Calculated properties

formula, case, method, remark, "core-level Si 2p3/2 binding energy (from the vacuum level of the adsorbate-free surface, calibrated to one measured line) [eV]", core-level Si 2p3/2 binding-energy shift (relative to the substrate's own line) [eV]
Cl–Si(111) (one Si–Cl bond per top-layer atom), "surface Si atom (bonded to 3 Si, and to C of the adsorbate; 2.0 Å below the adsorbate-free surface's top heavy atom) beside reacted CF2 (turned into CClF2 (with Cl from the slab, on Si)), surface coverage 0.87 nm⁻²", HSE06 ΔSCF on r²SCAN+rVV10 geometries, other products may be lower, 105.55, 0.32